First-principles data

Formula	Space group	Theory	Remark	Magnetic moment [Bohr magnetons per atom]
monoclinic KV₄O₉	Pc	r2SCAN+U	the magnetic order is undecided	0.07
monoclinic Ti₃Sn₁₁O₇	C2/m	r2SCAN	-	0.00
MgCd4Ge2Te4Se3	P3m1	r2SCAN	-	0.00
tetragonal Sr₂TiWN₄	P4mm	r2SCAN	-	0.00
rhombohedral NiPd₂Sn₄	R3̄m	r2SCAN	-	0.00
orthorhombic NdMgSb₂	Pbcm	optB86b-vdW	4f moments left out	0.00
tetragonal SrNd₂B₁₅H₂	P4/mmm	r2SCAN	4f moments left out	0.00
tetragonal BaOsIrP₂	I4̄m2	r2SCAN	-	0.00
Y2Cu2O5	Pmmn	r2SCAN+U	-	0.00
trigonal Ag₂AuSn₅P₆	P3̄m1	r2SCAN	-	0.00
BaSrHgGe	P4/nmm	r2SCAN	-	0.00
orthorhombic YTi₂O₅	Pmn2₁	r2SCAN+U	-	0.00
K4ZrTe4	P21/c	r2SCAN	-	0.00
orthorhombic LuSe₂	Pnma	vdW-DF-cx	-	0.00
orthorhombic Li₄B₃C₅	Pmm2	r2SCAN	-	0.00
trigonal LiRu₄RhPd₂	P3̄m1	r2SCAN	-	0.00